Simulation summary

r2SCAN + Landauer transport run on O at the (11-21)[1-100] symmetric tilt grain boundary in hcp Ru, interstitial, 4.77 solute atoms per nm² (remark: this method missed its lab check on pure metals' clean boundaries; the solute changed the boundary's structure) finished: additional specific resistance due to the solute = 0.339 fΩ m², area-normalized resistance = 0.735 fΩ m², R̄ = 53.6 %, Landauer conductance per unit area = 0.7292 ×10¹⁵ S/m²
r2SCAN + Landauer transport run on C at the Σ9 (111)/(-1-15)[1-10] asymmetric tilt grain boundary in fcc Cu, interstitial solute, areal density 1.0 nm⁻² (remark: this method missed its lab check on pure metals' clean boundaries; a lower structure may exist; may not be converged) finished: additional specific resistance due to the solute = 0.095 fΩ m², area-normalized resistance = 0.237 fΩ m², mean electron reflectivity seen from the (111) grain = 20.6 %, mean electron reflectivity seen from the (-1-15) grain = 21.5 %, Landauer conductance per unit area = 0.8864 ×10¹⁵ S/m²